Computed values

- clean Mo(110) surface, full inhibitor layer of (dimethylamino)dimethyl(octyl)silane (bound by SiMe2(nOct)(NMe2) → SiC12H28N* + ½ H2), 1.54 nm² supercell, coverage of 2.6 molecules/nm²: r²SCAN+rVV10 average C-Mo distance in the surface bonds 2.40 Å, average Si-Mo distance in the surface bonds 3.15 Å, average N-Mo distance in the surface bonds 2.42 Å, Bader charge of the largest adsorbed moiety of a molecule, averaged over the molecules -0.71 e, difference in cell dipole moment, inhibited minus uninhibited surface (positive if its positive end points outward) 1.86 e Å